DFT results

Task: estimate the DFT-r2SCAN result for orthorhombic Na$_4$H$_2$O in Pbam.
Answer: E$_f$ -0.70 eV atom⁻¹

Q: What does DFT-r2SCAN give for rhombohedral Na$_3$CoMn$_3$S$_8$ in R$\bar{3}$m?
A: The magnetic moment is 0.24 μB/atom.

Q: What does r2SCAN+U give for orthorhombic La$_2$FeSbO$_7$ in Imma?
A: The bulk-to-shear modulus ratio is 2.08, the compressional wave velocity is 6.64 km s⁻¹, the transverse sound velocity is 3.60 km s⁻¹, the mean acoustic wave velocity is 4.01 km s⁻¹, the Debye temp. is 502 K and the minimal lattice thermal conductivity (k$_{min}$) is 1.4 W m-1 K-1.

Q: What does DFT-r2SCAN give for monoclinic La$_3$NiGa$_3$ in C2/m?
A: The average Bader charge of La is 1.27 e, the average Bader charge of Ni is -0.87 e and the average Bader charge of Ga is -0.97 e.

Q: What does r2SCAN+rVV10 give for Cs5BaTaP4 in Cc?
A: The shortest Ta–P bond length is 2.40 Å, the shortest Ba–P bond length is 3.24 Å and the shortest Cs–P bond length is 3.41 Å.

Task: estimate the r2SCAN+rVV10 result for orthorhombic Ag$_2$CdSiTe$_2$Se$_2$ in Fmm2.
Answer: ΔE(VB1–VB2) 0.65 eV

Q: What does r2SCAN+U shifted to the HSE06 gap give for NiTi(PO4)2 in P21/m?
A: The refractive index at 589 nm for light polarized at 33° to a is 1.87, the refractive index n at 6° from [010] (λ = 589 nm) is 1.87 and the refractive index (589 nm, 34° from c) is 1.96.

Task: estimate the DFT-r2SCAN result for cubic Ba$_2$TbRuO$_6$ in Fm$\bar{3}$m.
Answer: E$_f$ -2.75 eV atom⁻¹

Task: estimate the DFT-r2SCAN result for TiNbPd2 in P4/mmm.
Answer: average Bader volume per Ti atom 10.5 Å^3, average Bader volume per Nb atom 15.2 Å^3 and average Bader volume per Pd atom 18.5 Å^3

Task: estimate the r2SCAN+rVV10 result for tetragonal Rb$_2$HgPdBr$_6$ in I4/mmm.
Answer: shortest Pd–Br bond length 2.46 Å, shortest Hg–Br bond length 2.51 Å and shortest Rb–Br bond length 3.86 Å

Q: What does DFT-r2SCAN give for cubic Pd$_3$BBi in Pm$\bar{3}$m?
A: The n(Pd 4d) per atom summed over filled states is 9.2, the occupied Pd 4d band centre relative to E$_F$ is -3.08 eV, the n(B 2p) per atom summed over filled states is 2.4, the occupied B 2p band centre relative to E$_F$ is -4.15 eV, the n(Bi 6s) per atom summed over filled states is 1.9 and the occupied Bi 6s band centre relative to E$_F$ is -10.32 eV.

Task: estimate the DFT-r2SCAN result for Sr2GeF8 in C2/m.
Answer: E$_f$ -3.56 eV atom⁻¹